Calculated properties

compound	system	method	remark	fracture-surface segregation energy of a solute from a substitutional site in bulk Cu to the TaN fracture surface, negative if bound [eV]
F at the coincidence interface of Cu(111) with Ta-terminated rock-salt TaN(111)	one solute atom per 0.72 nm², matched at 13:9 surface cells, rotated by 13.9°, TaN strained by -2.3% and -2.3%	DFT (r2SCAN)	not checked against measurements; an idealized interface, with no sites tried inside the TaN; the partner has distorted; the conductor would break within itself first	-4.38